Task: estimate the r2SCAN+rVV10 on rescaled rev-vdW-DF2 geometries result for N in place of one Si atom in the top plane of the Si-terminated hexagonal MoSi2(10-11) surface (N does not stay on-site when relaxed) (remark: the same calculation in rev-vdW-DF2 missed its lab check on pure metals).
Answer: substitution energy of N for Si (N referenced to gas-phase NH$_{3}$ minus 3/2 H$_{2}$, Si to solid Si) 0.99 eV and energy of segregation from the corresponding site 4.5 Å deep to this site (negative if favorable) -2.95 eV